* the gas-phase ion-pair formation e⁻ + Ni(PF3) → Ni⁺ + PF3⁻ + e⁻: CCSD(T)//ωB97X-D3(BJ) (remark: not checked against measurements; some of this molecule's thresholds have a large triples correction) thermodynamic threshold (T = 0 K) 9.82 eV
* H⁻ production by DEA to gas-phase SiHFClI with SiFClI as the neutral fragment: ωB97M-V//ωB97X-D3(BJ) (remark: not checked against measurements) thermodynamic threshold (T = 0 K) 3.11 eV
* gas-phase dissociative electron attachment e⁻ + GaCl2(OtBu) → GaCl(OtBu) + Cl⁻: PBE0-D3(BJ)//ωB97X-D3(BJ) (remark: not checked against measurements) thermodynamic threshold (T = 0 K) 0.60 eV
* dissociative electron attachment to gas-phase Ti(NH2)3 producing Ti(NH2)2⁻ and NH2: ωB97M-V//ωB97X-D3(BJ) (remark: not checked against measurements) thermodynamic threshold (T = 0 K) 3.65 eV
* gas-phase ion-pair formation e⁻ + IrCp(PH3) → Ir(PH3)⁺ + Cp⁻ + e⁻: PBE0-D3(BJ)//ωB97X-D3(BJ) (remark: not checked against measurements) thermodynamic threshold (T = 0 K) 8.85 eV
* O-atom loss on electron ionization of gaseous SeOF4 (products: SeF4⁺ + O + 2 e⁻): r²SCAN-D4//ωB97X-D3(BJ) (remark: not checked against measurements) thermodynamic threshold (T = 0 K) 14.14 eV
* gas-phase ion-pair formation e⁻ + ZrH(NHMe)3 → Zr(NHMe)3⁺ + H⁻ + e⁻: PBE0-D3(BJ)//ωB97X-D3(BJ) (remark: not checked against measurements) thermodynamic threshold (T = 0 K) 7.78 eV
* dissociative attachment process e + IrS3 → S + IrS2⁻ in the gas phase: CCSD(T)//ωB97X-D3(BJ) (remark: not checked against measurements; some of this molecule's thresholds have a large triples correction) thermodynamic threshold (T = 0 K) 0.53 eV
* the gas-phase dissociative ionization e⁻ + HfCl2 → HfCl⁺ + Cl + 2 e⁻: ωB97M-V//ωB97X-D3(BJ) (remark: not checked against measurements; spin-contaminated) thermodynamic threshold (T = 0 K) 12.24 eV
* gas-phase dissociative electron attachment e⁻ + AlCl3(SMe2) → AlCl3⁻ + Me2S: CCSD(T)//ωB97X-D3(BJ) (remark: not checked against measurements) thermodynamic threshold (T = 0 K) -0.09 eV
* gas-phase dissociative ionization e⁻ + CH3CO → CH2=C=O + H⁺ + 2 e⁻, parent molecule: acetyl radical: PBE0-D3(BJ)//ωB97X-D3(BJ) (remark: not checked against measurements) thermodynamic threshold (T = 0 K) 15.42 eV
* dissociative attachment process e + BBr2I → I + BBr2⁻ in the gas phase: ωB97M-V//ωB97X-D3(BJ) (remark: not checked against measurements) thermodynamic threshold (T = 0 K) 1.69 eV
* gas-phase dissociative ionization e⁻ + AcOtBu → (CH3)3COC(O)CH2⁺ (rearranged) + H + 2 e⁻, parent molecule: tert-butyl acetate: PBE0-D3(BJ)//ωB97X-D3(BJ) thermodynamic threshold (T = 0 K) 11.90 eV
* gas-phase dissociative electron attachment e⁻ + SiMe3(nPr) → SiMe3 + nPr⁻: B2GP-PLYP-D3(BJ)//ωB97X-D3(BJ) (remark: not checked against measurements) thermodynamic threshold (T = 0 K) 3.85 eV
* the gas-phase ion-pair formation e⁻ + Rh(acac)(C4H6) → Rh(C4H6)⁺ + acac⁻ + e⁻, acac: acetylacetonato, ligand: butadiene: r²SCAN-D4//ωB97X-D3(BJ) (remark: not checked against measurements) thermodynamic threshold (T = 0 K) 8.01 eV
* gas-phase dissociative ionization e⁻ + Sn(OtBu)4 → Sn(OtBu)3 + OtBu⁺ (rearranged) + 2 e⁻: ωB97M-V//ωB97X-D3(BJ) (remark: not checked against measurements) thermodynamic threshold (T = 0 K) 9.23 eV
* electron-induced loss of a singly charged hydrogen cation from gas-phase CHF3 leaving neutral CF3 and 2 free electrons: B2GP-PLYP-D3(BJ)//ωB97X-D3(BJ) (remark: this method's mean absolute error is over its lab check's limit) thermodynamic threshold (T = 0 K) 18.00 eV
* the gas-phase dissociative ionization e⁻ + IrF2Cl → IrF2 + Cl⁺ + 2 e⁻: ωB97M-V//ωB97X-D3(BJ) (remark: not checked against measurements) thermodynamic threshold (T = 0 K) 15.38 eV
* I-atom loss on electron ionization of gaseous CI3 (products: CI2⁺ + I + 2 e⁻): B2GP-PLYP-D3(BJ)//ωB97X-D3(BJ) (remark: not checked against measurements) thermodynamic threshold (T = 0 K) 10.00 eV
* the gas-phase dissociative ionization e⁻ + Mo(O)H2 → Mo(O)H⁺ + H + 2 e⁻: PBE0-D3(BJ)//ωB97X-D3(BJ) (remark: not checked against measurements) thermodynamic threshold (T = 0 K) 10.80 eV
* gas-phase dissociative ionization e⁻ + CoCl2(py) → CoCl(py) + Cl⁺ + 2 e⁻, py: pyridine: r²SCAN-D4//ωB97X-D3(BJ) (remark: not checked against measurements) thermodynamic threshold (T = 0 K) 16.73 eV
* the gas-phase ion-pair formation e⁻ + GeMe3(NSi2H6) → GeMe3⁺ + NSi2H6⁻ + e⁻: B2GP-PLYP-D3(BJ)//ωB97X-D3(BJ) (remark: not checked against measurements) thermodynamic threshold (T = 0 K) 7.61 eV
* gas-phase ion-pair process e⁻ + CH2FCH2 → CH2F⁺ + CH2⁻ + e⁻, parent molecule: 2-fluoroethyl radical: ωB97M-V//ωB97X-D3(BJ) (remark: not checked against measurements) thermodynamic threshold (T = 0 K) 12.60 eV
* I-atom loss on electron ionization of gaseous InBr2I (products: InBr2⁺ + I + 2 e⁻): PBE0-D3(BJ)//ωB97X-D3(BJ) (remark: not checked against measurements) thermodynamic threshold (T = 0 K) 10.40 eV
* dissociative attachment process e + CH2FO → O + CH2F⁻ in the gas phase, parent molecule: fluoromethoxy radical: CCSD(T)//ωB97X-D3(BJ) (remark: not checked against measurements) thermodynamic threshold (T = 0 K) 4.09 eV
* the gas-phase ion-pair formation e⁻ + PdCpF → PdCp⁺ + F⁻ + e⁻: r²SCAN-D4//ωB97X-D3(BJ) (remark: not checked against measurements; a ground state's spin is unsure) thermodynamic threshold (T = 0 K) 7.57 eV
* gas-phase dissociative electron attachment e⁻ + 4-NCC6H4NH2 → C7H4N (SMILES N#Cc1cc[c]cc1) + NH2⁻, parent molecule: 4-aminobenzonitrile: CCSD(T)//ωB97X-D3(BJ) (remark: not checked against measurements) thermodynamic threshold (T = 0 K) 3.78 eV
* gas-phase DI process e⁻ + SnH2Cl → SnH2⁺ (weakly associated fragments) + Cl + 2e⁻: CCSD(T)//ωB97X-D3(BJ) (remark: not checked against measurements) thermodynamic threshold (T = 0 K) 10.52 eV
* gas-phase dissociative ionization e⁻ + Mo(CO)2(CNMe) → Mo(CO)2⁺ + CNMe + 2 e⁻, CNMe: methyl isocyanide: ωB97M-V//ωB97X-D3(BJ) (remark: not checked against measurements; unsure, as CCSD(T) disagrees) thermodynamic threshold (T = 0 K) 8.92 eV
* F-atom loss on electron ionization of gaseous GaF2Cl (products: GaFCl⁺ + F + 2 e⁻): CCSD(T)//ωB97X-D3(BJ) (remark: not checked against measurements) thermodynamic threshold (T = 0 K) 13.89 eV
* the gas-phase dissociative ionization e⁻ + HfCl(NH3) → Hf(NH3) + Cl⁺ + 2 e⁻: PBE0-D3(BJ)//ωB97X-D3(BJ) (remark: not checked against measurements) thermodynamic threshold (T = 0 K) 18.50 eV
* the gas-phase dissociative electron attachment e⁻ + WF2(NH2) → WF2 + NH2⁻: ωB97M-V//ωB97X-D3(BJ) (remark: not checked against measurements; a ground state's spin is unsure) thermodynamic threshold (T = 0 K) 3.06 eV